Computed values

PET-MAD corrected by r2SCAN, by classical dynamics at 300 K gives LaSr2SbO6 (P21/c) (temperature: 1600) an αL(300 K) from MD with a DFT-corrected MLIP of 10.0 ppm/K.